With DFT (r2SCAN), we obtain for H at an interstitial site in amorphous In-Sn-Zn oxide (In:Sn:Zn = 1:1:1 at. ratio) (charge state -1, H bonded to Sn (1.70 Å), closest O 2.37 Å away from H) (remark: a learned potential made the glass; this method's wavenumbers just missed their lab check) a harmonic ν_max of H of 1928 cm⁻¹ and a Bader charge of the hydrogen atom of -0.34 e.